Simulation summary

[GGA-PBEsol] Ti3Pd2Al2 (space group R-3m), neutral Al-on-Ti antisite (next to 6 Al, 4 Pd and 4 Ti), 28-atom cell, from the pure elements: defect formation enthalpy ΔHf = -0.5 eV
[DFT-LDA] AgP2S6V, P_S^{0} (site 3 of 3) in a sheet, 20 atoms/cell (remark: not the ground state): DOS near EF (about ±0.4 eV) = 0.383 states/eV per atom, degree of spin polarisation around EF = 17.12 %, net spin magnetisation per cell = 1.737 Bohr magnetons, highest spin moment of any atom = 0.790 Bohr magnetons